First-principles data

Q: What does PBEsol give for the cadmium zinc fluoride CdZnF4 (Cmmm, orthorhombic) (-3% [100] uniaxial strain)?
A: The longest F bond length in the first coordination shell is 2.226 angstrom and the average Poisson strain is 0.944 %.